r²SCAN+rVV10 gives EuCd2I6 [R-3m] a formation energy of -1.06 eV/atom.

r²SCAN+U gives wolframite-type MnMoO4 (gap: HSE06, wavelength: 365, thickness: 500) a calculated Kane energy of the transition across the least direct gap of 0.13 eV.